## an O vacancy with added H and F near the interface of amorphous Al2O3 on amorphous InGaZnO4, 6.4 Å into the amorphous InGaZnO4 from interface 1
HSE06 results
remark: one site in one model; the defect moves or rebonds away from this site; a lower structure may be missing; not checked against measurements
passivation energy relative to H2 and F2 molecular reservoirs (negative = exothermic), EF at midgap of amorphous InGaZnO4: -3.71 eV
passivation reaction energy (negative if exothermic) from HF (Fermi level at mid-gap of amorphous InGaZnO4): -0.80 eV

## O-vacancy defect with H and F added, near the a-HfO2/a-InGaZn4O7 heterointerface, in the amorphous HfO2, 0.2 Å away from interface 1
HSE06 results
remark: one site in one model; the defect moves or rebonds away from this site; a lower structure may be missing; includes a wider rearrangement of the stack; not checked against measurements
passivation energy relative to H2 and F2 molecular reservoirs (negative = exothermic), EF at midgap of amorphous InGaZn4O7: -4.02 eV
passivation reaction energy (negative if exothermic) from HF (Fermi level at mid-gap of amorphous InGaZn4O7): -1.12 eV